{"formula": "triclinic Ge4 S1 Se3", "sg": "P-1", "case": "silicon-for-selenium substitution, ordered alloy, Wyckoff position 2i, coordinated by 3 Ge at an average distance of 2.57 Å", "xc": "DD-RSH-CAM", "nearest-neighbor Si-Ge distance (charge state +4) [Å]": 2.45, "magnitude of the Si displacement from its lattice site for defect charge +4 [Å]": 2.04, "nearest-neighbor Si-Se distance (charge state +2) [Å]": 2.43, "magnitude of the Si displacement from its lattice site for defect charge +2 [Å]": 0.98, "nearest-neighbor Si-Ge distance (charge state 0) [Å]": 2.47, "magnitude of the Si displacement from its lattice site for defect charge 0 [Å]": 0.19}